When Pd2PtZn2O8 [C2/m] is calculated with PBEsol (remark: doubtful: two programs disagree under PBEsol), the extinction coefficient at 193 nm is 1.214.
We ran HISS on ZnAt2 [I-42d] and found that its bulk modulus is 7 GPa.